Computed values

* RuAl (110) (Pm-3m) grown on CuInO2 (01-12) (R-3m): r²SCAN+rVV10 shortest interatomic distance across the interface 1.84 Å, interface dipole potential step ΔV 0.639 eV
* Fm-3m Cu(100) on Fd-3m ZnAl2O4(100): r²SCAN+rVV10 shortest interatomic distance across the interface 1.96 Å, interface dipole potential step ΔV -1.15 eV